tantalum zinc nitride Ta3Zn2N (P4132, cubic) by r²SCAN -> bulk modulus 225 GPa
molybdenum dinitride (P-6m2, hexagonal) by r²SCAN -> formation energy -0.41 eV/atom
barium copper selenide BaCuSe2 (P4/nmm, tetragonal) by HSE -> calculated band gap 0.00 eV
Zr8C3N4 (C2/m, monoclinic), neutral C vacancy (V_C) by r²SCAN with the RPA's correction -> energy of a vacancy of C with the RPA's correction 1.79 eV